Computed values

- TiN, -2.4% uniaxial strain along [111]: GGA-PBE a-axis lattice constant 4.232 angstrom, calculated density 5.426 g/cm3, average distance from each atom to its closest neighbor 2.116 angstrom, shortest Ti nearest-neighbour distance 2.116 angstrom, longest Ti bond length in the first coordination shell 2.116 angstrom, mean lateral strain ε_lat 0.634 % [experimental value: unstrained TiN (Fm-3m): a = 4.24 Å; unstrained TiN (cubic, Fm-3m): density = 5.39 g/cm³ (298 K, from lattice constants)]
- Ag2BiPO6 (R3), -2.4% uniaxial strain along [0001]: DFT-LDA (remark: doubtful) electronic density of states near the Fermi level (within about 0.2 eV) 0.234 states/eV per atom